Simulation summary

Q: What does DFT-r2SCAN give for orthorhombic SnPbZrNbO6 (Imm2) (under uniaxial strain of -1.5% in the [100] direction)?
A: The density of states within about 0.2 eV of the Fermi level is 0.231 states/eV per atom, the energy relative to the unstrained cell is 0.748 meV/atom and the uniaxial stress, positive in tension is -0.991 GPa.

Q: What does DFT-PBE give for BaLu2Hf (P-6m2)?
A: The density of states within about 0.2 eV of the Fermi level is 1.025 states/eV per atom and the mean Fermi velocity is 2.982 10⁵ m/s.

Task: estimate the DFT-PBEsol result for tetragonal LaPd2P2 (I4/mmm).
Answer: density of states within about 0.2 eV of the Fermi level 0.300 states/eV per atom

Task: estimate the DFT-PBE result for tetragonal WSnO4 (P4/mmm) ((110)-plane biaxial strain: +2.4%).
Answer: density of states within about 0.2 eV of the Fermi level 0.641 states/eV per atom and mean in-plane stress, positive in tension 11.24 GPa

Task: estimate the MS2 result for a 2D form of ReMoO6 (remark: doubtful).
Answer: density of states within about 0.2 eV of the Fermi level 0.179 states/eV per atom

Q: What does DFT-PBEsol give for rhombohedral Li4In2GaAs (R-3m) (under uniaxial strain of -0.8% in the [11-20] direction)?
A: The density of states within about 0.2 eV of the Fermi level is 0.292 states/eV per atom, the energy relative to the unstrained cell is 0.153 meV/atom and the uniaxial stress, positive in tension is -0.241 GPa.

Task: estimate the DFT-PBEsol result for orthorhombic PtAgCu2 (Pmm2).
Answer: density of states within about 0.2 eV of the Fermi level 0.359 states/eV per atom and mean Fermi velocity 6.655 10⁵ m/s

Q: What does DFT-r2SCAN give for orthorhombic Sr2PbO3 (Immm)?
A: The density of states within about 0.2 eV of the Fermi level is 0.146 states/eV per atom.

Q: What does DFT-r2SCAN give for tetragonal LaTiO2S (P4/mmm)?
A: The density of states within about 0.2 eV of the Fermi level is 0.374 states/eV per atom.

Task: estimate the DFT-r2SCAN result for monoclinic Ag3In3Bi2 (Pm) (under 1.5 GPa).
Answer: density of states within about 0.2 eV of the Fermi level 0.377 states/eV per atom

Task: estimate the vdW-DF-C09 result for orthorhombic CSi7 (Amm2).
Answer: density of states within about 0.2 eV of the Fermi level 0.085 states/eV per atom

Q: What does DFT-PBEsol give for HfWCoSi2 (I-4m2) (+3% biaxial strain in the (001) plane, other dimensions held)?
A: The density of states within about 0.2 eV of the Fermi level is 0.990 states/eV per atom, the spin polarisation near the Fermi level is -34.89 %, the largest spin moment on one atom is 0.666 μB and the mean in-plane stress, positive in tension is 10.29 GPa.

Task: estimate the DFT-PBE result for trigonal HfMoCN (P3m1).
Answer: density of states within about 0.2 eV of the Fermi level 0.358 states/eV per atom and mean Fermi velocity 3.927 10⁵ m/s

Q: What does PW91 give for orthorhombic ZrVTi2Si4 (Pmm2)?
A: The density of states within about 0.2 eV of the Fermi level is 0.577 states/eV per atom.

Task: estimate the DFT-PBE result for SnSiGe2 (R-3m) (+2.25% biaxial strain in the (0001) plane).
Answer: density of states within about 0.2 eV of the Fermi level 0.145 states/eV per atom, energy relative to the unstrained cell 8.120 meV/atom and mean in-plane stress, positive in tension 2.216 GPa

Task: estimate the DFT-PBEsol result for tetragonal NaTiAs (P4/nmm) (in the NaMnAs lattice).
Answer: density of states within about 0.2 eV of the Fermi level 0.860 states/eV per atom